Computed values

a-Al2O3 (7.2 OH/nm²), Mo(CO)6 adsorbed on a full inhibitor layer of pivalic acid (bound by tBuCOOH + OH* → C5H9O2* + H2O; 3.6 per nm²), 1.11 nm² supercell | transition-state theory on optB88-vdW//r2SCAN+rVV10 (remark: not checked against measurements; one patch of a glass that a learned potential made; the slab has a lower form; with estimated vibrations) | common logarithm of k_des in s⁻¹ for the molecularly adsorbed species leaving intact at 150 °C: 11.8 | common logarithm of k_des in s⁻¹ for the molecularly adsorbed species leaving intact at 250 °C: 12.7